Crystal	Case	Functional	Remark	Initial-state Ga 1s core-level shift (CLS) from the mean Ga binding energy in the defect-free film [eV]	Ga 1s binding energy shift without final-state effects, relative to the same atom in the absence of the defect [eV]
amorphous InGaZnO4	Ga atom (neighbours O at 1.83, 1.84 and 1.92 Å; H at 1.62 Å; nearest metal In at 3.08 Å; 1.62 Å from the defect) at an O vacancy holding two H (charge +2; as one H on metal and a hydroxyl; the missing O was bonded to 2 In and 1 Ga; nearest metals Ga at 1.8 Å, In at 2.1 Å, In at 3.0 Å, Ga at 3.7 Å and Ga at 3.7 Å)	DFT (r2SCAN)	not checked against measurements; a learned potential made the glass; without the cell's charged background, about 0.2 eV higher per unit of positive charge; with the core hole its sign may differ	0.46	0.48